Calculated properties

* Li4Sn3GeN4O4 (space group P1): PBE+D3 (remark: doubtful: it includes the strain energy of another functional's geometry) energy of mixing ΔE_mix (reference states: LiSnNO and LiGeNO, both in space group Pca21) 5.116 meV per atom